Simulation summary

Within DFT-PBEsol, corundum-type Mg4Ta2O9 (P-3c1) (at 6 GPa) is found to have a CBM effective mass of 1.09 m_e. W3V5 (P4/mmm) was studied in SevenNet-l3i5 (machine-learned potential), where its E_f equals -0.12 eV atom⁻¹. Within DFT-HSE06, La4PSbAs2 (Cmmm) (biaxial ε_∥ = -2.25%, (001) plane) is found to have a computed bandgap energy of 0.00 eV. Cu5MnSb (P4/mmm) was studied in DFT-PBEsol, where its volume per atom equals 14.2 Å³/atom. Within DFT-PBEsol, GaCo2Mn4Si (P-4m2) (biaxial ε_∥ = -1.2%, (001) plane) (remark: doubtful) is found to have a magnetic moment per atom of 0.63 μ_B/atom. CrV2MoN4 (P-3m1) (-1% biaxial strain in the (0001) plane) was studied in DFT-PBEsol, where its volume per atom equals 8.5 Å³/atom. Within HSE06+D3, GaTlSSe (P3m1) (+2.25% [1-100] uniaxial strain) is found to have a computed lowest direct bandgap of 0.812 eV, an E_strained − E_unstrained of 2.618 meV atom⁻¹ and a uniaxial stress σ (positive in tension) of 1.486 GPa. Within MACE-MPA-0 (machine-learned potential), La2Mg2Sb2C (I4/mmm) is found to have a min. optical phonon freq. at Γ (imag. as negative) of 66.05 cm-1. Sn3Si2GeN8 (Cm) (at 2.5 GPa) was studied in DFT (LDA), where its hole eff. mass (directional harmonic avg.) equals 0.709 m_e. Within BLYP, tetragonal perovskite ZrSrO3 is found to have a computed lowest direct bandgap of 3.559 eV. Ga3NAs2 (I-4m2) was studied in DFT-PBEsol, where its volume per atom equals 18.3 Å³/atom. Within DFT-PBEsol, Co3Ni5B8 (Cm) is found to have a volume per atom of 7.7 Å³/atom. Within DFT (LDA), Mo2ZnMgP4 (P-3m1) is found to have a computed bandgap energy of 0.00 eV. Within DFT-PBEsol, PdCaP (P6_3/mmc) is found to have an average DOS within approximately ±0.2 eV of the Fermi level of 0.611 states/eV per atom. Sr2NiCu (P63/mmc) was studied in DFT-PBEsol, where its min. optical phonon freq. at Γ (imag. as negative) equals 15.54 cm-1. V3WCo2Ge3 (Amm2) was studied in DFT-PBEsol, where its E_f equals -0.26 eV atom⁻¹.